Calculated properties

Q: What does HISS give for the (11-20) surface of Th2N2Se in P-3m1 (4.0 Å film)?
A: The calculated bandgap energy is 2.7 eV.

Task: estimate the r2SCAN result for Au₆Sn₂Bi in C2/c, monoclinic.
Answer: lattice constant a 11.59 Å, unit-cell parameter b 9.532 Å, c 7.700 Å, crystallographic density Dx 13.65 g cm⁻³, average nearest-neighbor distance ⟨dNN⟩ 2.777 Å and interaxial angle β in the conventional cell 111.4 degrees